First-principles data

Task: estimate the r2SCAN+rVV10 result for one Xe atom in densified amorphous SiO2 (at one cell's lowest site, centred 2.95 Å from the nearest atom of the undisturbed glass, closest contact Xe to O 3.15 Å, at rest) (remark: the glass is a bond-switching model).
Answer: harmonic wavenumber of the guest with the glass held still (highest mode) 90 cm-1, harmonic wavenumber of the guest with the glass held still (2nd highest mode) 70 cm-1 and harmonic wavenumber of the guest with the glass held still (3rd highest mode) 60 cm-1